Task: estimate the HSE06 result for orthorhombic SnGa2GeS6 (#43).
Answer: formation energy per atom -0.6 eV atom⁻¹